Simulation summary

At the PBEsol level, Al2SiTe (I-42d, No. 122) shows a minimum optical phonon frequency ω_min at the Γ point (imaginary modes negative) of 69.34 1/cm. At the r2SCAN level, manganese cobalt silicide (Mn3CoSi) (P2_13, No. 198) (remark: doubtful) shows a minimum optical phonon frequency ω_min at the Γ point (imaginary modes negative) of 111.5 1/cm. At the PBEsol level, barium copper phosphide (Ba2Cu6P3) (P-62m, No. 189) shows a minimum optical phonon frequency ω_min at the Γ point (imaginary modes negative) of 45.34 1/cm. At the PBEsol level, Al2BP2As (I-4m2) shows a minimum optical phonon frequency ω_min at the Γ point (imaginary modes negative) of 91.96 1/cm. At the PBEsol level, silver copper fluoride (Ag2Cu3F8) (C2/m, No. 12) shows a minimum optical phonon frequency ω_min at the Γ point (imaginary modes negative) of 39.95 1/cm. At the PET-OMat-S (machine-learned potential) level, Sc2FeAg (P4/mmm) shows a minimum optical phonon frequency ω_min at the Γ point (imaginary modes negative) of 98.00 1/cm. According to rigid-ion Morse (force field), Co2Ge3O8 (C2/m, No. 12) has a minimum optical phonon frequency ω_min at the Γ point (imaginary modes negative) of 147.0 1/cm. According to PET-MAD-S 1.6 (machine-learned potential), Cl2F2Fr2Hg (I4/mmm, No. 139) has a minimum optical phonon frequency ω_min at the Γ point (imaginary modes negative) of 54.36 1/cm.